* amorphous phase of InGaZnO4 (270 K/ps quench), O atom (neighbours Ga at 1.82 Å (which has 4 O), In at 2.03 Å (4 O), Zn at 2.18 Å (3 O); 1.95 Å from the defect) at an O vacancy holding one H (charge 0; as H on metal; the missing O was bonded to 1 In, 1 Ga and 1 Zn; nearest metals Zn at 1.4 Å, Ga at 2.0 Å, In at 3.0 Å, In at 3.2 Å and Ga at 3.3 Å): LAK on r2SCAN geometries (remark: not checked against measurements; a learned potential made the glass; it may ionize in a larger cell; this form is never the stable one in HSE06) ¹⁷O isotropic hfcc -55.0 MHz, smallest-magnitude principal component of the oxygen-17 hyperfine interaction -37.3 MHz, principal ¹⁷O HFCC (middle in magnitude) -37.9 MHz, principal ¹⁷O hyperfine coupling constant of largest magnitude -89.9 MHz